Calculations on the perovskite modification of GdScO3 (P-1 phase, (110) film, biaxial strain of 0%) with DFT (PBEsol) (remark: not checked against measurements) yield a strain energy relative to the stress-free cell of 23.0 meV per formula unit and a mean in-plane stress (positive if tensile) of -0.4 GPa.

Calculations on perovskite (SrTiO3)_8 containing 4 substitutional Ba at Sr positions (one quasi-random cell, (111) film at 0% biaxial strain, space group Cc) with r2SCAN+rVV10 (remark: not checked against measurements; for one orientation of the dopants) yield a strain energy relative to the stress-free cell of 0.0 meV per formula unit and a mean in-plane stress (positive if tensile) of -0.1 GPa.